CdTe, Na_Cd center, charge -1, atom: Cd with 4 Te at 2.79 to 2.86 Å, 4.7 Å from the defect
functional: r2SCAN ΔSCF
remark: such values missed their lab check, which had only other elements
change in cadmium 3d binding energy from its perfect-crystal value: -0.30 eV
initial-state contribution to the Cd 3d core-level shift relative to the perfect crystal: -0.31 eV
final-state relaxation contribution to the Cd 3d BE shift from the perfect-lattice value: 0.01 eV